DFT results

r²SCAN gives hexagonal Hf5RbN6 [P-6m2] a volume of 13.0 Å³/atom.
r²SCAN predicts that the (1 0 0) surface plane of orthorhombic Al2Se3 [Imm2] has a surface energy of 0.46 J/m2.